Calculated properties

We ran rev-vdW-DF2 on C2H5 on the (111) surface of rhodium precovered with 6.0 chlorine atoms per nm² (1.01 nm² cell) and found that its minimum bond length from adsorbed-species carbon to surface rhodium is 2.12 Å, its maximum C-H bond length within the adsorbate is 1.11 Å and its length of the C–C bond in the adsorbed state is 1.51 Å.